formula & space group & case & theory & result \\
\hline
trigonal Al3Cu2 & P-3m1 & As substituting for Al (As_Al) (6-fold site), 1/18 substitution & DFT-PBEsol & density of states within about 0.4 eV of the Fermi level 0.251 states/eV per atom \\
tetragonal Zn10Ti7ZrHf2 & I4mm & - & DFT-PBEsol & density of states within about 0.4 eV of the Fermi level 0.659 states/eV per atom; shear modulus (Hill average) 54.48 GPa; Young's modulus (Hill average) 142.8 GPa; energy of mixing from HfZr4Zn5 and HfTi4Zn5 in the P4/mmm structure 3.878 meV/atom; Poisson's ratio (Hill average) 0.311; longitudinal speed of sound in a polycrystal 5.106 km/s \\
Zr5Sc3Pb8 & Cm & - & DFT-HSE06 & density of states within about 0.4 eV of the Fermi level 0.393 states/eV per atom \\
triclinic Ti2WTa3C6 & P-1 & neutral Ta vacancy (V_Ta) (site 2 of 2), 24 atoms per supercell & DFT-PBEsol & density of states within about 0.4 eV of the Fermi level 0.283 states/eV per atom \\
monoclinic NiFeSe4 & P2_1/c & - & DFT (LDA) & density of states within about 0.4 eV of the Fermi level 0.660 states/eV per atom; largest spin moment on one atom 0.000 μB \\
rhombohedral Ti4Zr2HfN7 & R3m & O substituting for N (O_N) (site 4 of 7), with 4.76% oxygen & DFT-HSE06 & density of states within about 0.4 eV of the Fermi level 0.284 states/eV per atom \\
tetragonal Zr2HfCo6Si6 & I4/mmm & Ni substituting for Co (Ni_Co) (site 2 of 2), with 4.17% nickel & r2SCAN+rVV10 & density of states within about 0.4 eV of the Fermi level 0.496 states/eV per atom \\
orthorhombic AgAu5Pd2 & Pbam & Cd substituting for Au (Cd_Au) (site 1 of 3), 1/20 substitution & DFT-PBEsol & density of states within about 0.4 eV of the Fermi level 0.339 states/eV per atom \\